Computed values

r²SCAN+SOC run on Ge4Ir in P3121, Be replacing Ir, 1 in 6 finished: electronic density of states near the Fermi level (within about 0.4 eV) = 0.263 states/eV per atom
r²SCAN+SOC run on NbS2Se2W in C2/m finished: electronic density of states near the Fermi level (within about 0.4 eV) = 0.450 states/eV per atom
TM run on La3SnO in R-3m, Cl substituting for O, 1 in 7 finished: electronic density of states near the Fermi level (within about 0.4 eV) = 0.944 states/eV per atom
mBEEF run on Rh2PdSi2 in P4/mbm finished: electronic density of states near the Fermi level (within about 0.4 eV) = 0.362 states/eV per atom
HSE06+D3(BJ) run on MoS3TaTe in Pm finished: electronic density of states near the Fermi level (within about 0.4 eV) = 0.229 states/eV per atom
HSE run on YGa5Al in P4/mmm, neutral Ga interstitial, 28-atom cell finished: electronic density of states near the Fermi level (within about 0.4 eV) = 0.330 states/eV per atom
HISS run on RuO2 (ruthenium dioxide) in Pa-3, Bi replacing Ru, 25% Bi finished: electronic density of states near the Fermi level (within about 0.4 eV) = 0.163 states/eV per atom
r²SCAN+rVV10 run on LaAg4Zn in F-43m, Au substituting for Ag, 1 in 16 finished: electronic density of states near the Fermi level (within about 0.4 eV) = 0.441 states/eV per atom
GGA-PBEsol run on CuHfMgNi in F-43m, Co replacing Cu, 1 in 8 finished: electronic density of states near the Fermi level (within about 0.4 eV) = 0.637 states/eV per atom
DFT-LDA run on Al2In4N3P3 in Cm, neutral N vacancy (2-fold site), 36-atom cell finished: electronic density of states near the Fermi level (within about 0.4 eV) = 0.162 states/eV per atom
vdW-DF3-opt2 run on ordered Hf0.5Zr0.5CuSn2 in P4mm, neutral interstitial Cu, 32-atom cell finished: electronic density of states near the Fermi level (within about 0.4 eV) = 0.392 states/eV per atom
r²SCAN run on RhPt2CuAl8 in P422, Ag substituting for Pt (next to 8 Al and 2 Cu), 1 in 4 finished: electronic density of states near the Fermi level (within about 0.4 eV) = 0.397 states/eV per atom
r²SCAN+D3(BJ)-ATM run on CNbSe2Ta in Cm finished: electronic density of states near the Fermi level (within about 0.4 eV) = 0.228 states/eV per atom, mixing energy relative to Nb2CSe2 and Ta2CSe2 in the R-3m structure = -3.337 meV atom⁻¹
HSE12s+SOC run on S7SeTa3W in Cm, Cl replacing S (site 2 of 7), 1 in 21 finished: electronic density of states near the Fermi level (within about 0.4 eV) = 0.392 states/eV per atom
SCAN+rVV10 run on RhPd3 in Pm-3m finished: electronic density of states near the Fermi level (within about 0.4 eV) = 1.588 states/eV per atom
r²SCAN run on Ag2CoCu in Pmm2 (remark: doubtful: the cells may be in different spin or electronic states, so their differences needn't come from the stated change) finished: electronic density of states near the Fermi level (within about 0.4 eV) = 0.461 states/eV per atom, spin polarization ratio near the Fermi energy = -37.64 %
GGA-PBEsol run on Ge3Y5 in P63/mcm, Co replacing Ge, 16.7% Co finished: electronic density of states near the Fermi level (within about 0.4 eV) = 0.772 states/eV per atom
TM run on In2Zn in Fm-3m, Tl replacing In, 1 in 16 (remark: doubtful) finished: electronic density of states near the Fermi level (within about 0.4 eV) = 0.324 states/eV per atom
optB86b-vdW run on NbSe2 (niobium diselenide) in P63/mmc finished: electronic density of states near the Fermi level (within about 0.4 eV) = 0.636 states/eV per atom
AM05 run on B3Ru2 in P63/mmc, Hf replacing Ru, 1 in 16 finished: electronic density of states near the Fermi level (within about 0.4 eV) = 0.248 states/eV per atom
HSE run on Ni2Si3Ti in I4/mmm, Cu replacing Ni (5-fold site), 1 in 16 finished: electronic density of states near the Fermi level (within about 0.4 eV) = 0.318 states/eV per atom
HISS run on B4Rh3Sc in P63/m, Mg replacing Sc, 1 in 4 finished: electronic density of states near the Fermi level (within about 0.4 eV) = 0.143 states/eV per atom
r²SCAN+rVV10 run on Al15Rh16Sb in Fm-3m finished: electronic density of states near the Fermi level (within about 0.4 eV) = 0.455 states/eV per atom
r²SCAN+rVV10 run on ordered Hf0.8Zr0.2SeTe in P3m1, neutral Se vacancy (site 3 of 5), 45-atom cell finished: electronic density of states near the Fermi level (within about 0.4 eV) = 0.302 states/eV per atom